Computed values

Compound & Space group & System & Theory & Remark & Result \\
\hline
Ti₂FeSi₂ & Immm & - & r²SCAN & - & longest Si bond length in the first coordination shell 2.664 Å \\
C₈H₈O₂Te₂ & P1̄ & under 1.5 GPa & HSE06+D3(BJ) & doubtful & theoretical VBM–CBM gap 0.32 eV \\